{"formula": "Ga3GeSbAs2", "sg": "Imm2", "case": "(010) surface plane", "xc": "r2SCAN", "surface energy σ [J/m²]": 0.6}
{"formula": "Nb4As3Se", "sg": "P-6m2", "case": "(30-31) surface plane", "xc": "r2SCAN", "surface energy σ [J/m²]": 1.8}
{"formula": "Hf2N2Cl", "sg": "P-3m1", "case": "(0001) surface", "xc": "r2SCAN", "surface energy σ [J/m²]": 0.2}
{"formula": "Mg2RuO4", "sg": "Fd-3m", "case": "(100) surface plane", "xc": "r2SCAN", "surface energy σ [J/m²]": 1.0}
{"formula": "Li6Cd5SnSb4", "sg": "P1", "case": "(130) surface plane", "xc": "r2SCAN+rVV10", "surface energy σ [J/m²]": 0.6}
{"formula": "C10H2F3", "sg": "Amm2", "case": "(100) surface plane", "xc": "r2SCAN", "surface energy σ [J/m²]": 0.1}
{"formula": "Sr3Ca2Ge2N6", "sg": "C2/c", "case": "(110) surface plane", "xc": "r2SCAN", "surface energy σ [J/m²]": 1.0}
{"formula": "MgNbB4", "sg": "Immm", "case": "(001) surface plane", "xc": "r2SCAN", "surface energy σ [J/m²]": 3.0}